First-principles data

When the gas-phase dissociation C4F10 → n-C4F9 + F (parent molecule: decafluorobutane) is calculated with ωB97M-V//ωB97X-D3(BJ) (remark: not checked against measurements), the bond dissociation energy (BDE) at 0 K is 5.31 eV.
When the reaction OH* + PhSH → SPh* + H2O (PhSH = benzenethiol) on a-Al<sub>2</sub>O<sub>3</sub> with a surface OH coverage of 7.2 per nm² (1.11 nm² cell, gas at 10 Pa) is calculated with transition-state theory on ωB97M-V//r2SCAN+rVV10 (remark: r2SCAN+rVV10 missed its lab check on sticking probabilities; a lower path may exist; one patch of a glass that a learned potential made; the slab has a lower form), the lg(r<sub>net</sub> / s⁻¹) per site, competing pathways excluded, T = 150 °C is -0.2, the lg(r<sub>net</sub> / s⁻¹) per site, competing pathways excluded, T = 250 °C is -0.6, the lg(r<sub>net</sub> / s⁻¹) per site, competing pathways excluded, T = 350 °C is -0.8 and the lg(r<sub>net</sub> / s⁻¹) per site, competing pathways excluded, T = 450 °C is -1.0.
We ran HISS on a single Cl-for-O substitution in an amorphous oxide with cation composition In:Ga:Zn = 1:2:1 (remark: a learned potential made the glass; not checked against measurements; some of its traps are shallow in r2SCAN, and may ionise in a larger cell) and found that its std. dev. of the charge-state transition level ε(+1/-1) over sites is 0.39 eV.
We ran HSE06 ΔSCF on r2SCAN+rVV10 geometries on a C atom (bonded to 3 H and Al; C-Al 1.95 Å) of intact adsorbed AlMe2Cl on amorphous InGaZnO<sub>4</sub> surface at a coverage of 6.9 OH per nm² (coverage 0.86 per nm²) (remark: its lab check passed, but had no case like this; one small patch, and a learned potential made the glass; the surface is metastable, as it has a lower form; a bond of the surface opens) and found that its C 1s core ionization energy (relative to the vacuum level of the surface with no adsorbate, calibrated using one experimental peak) is 288.24 eV.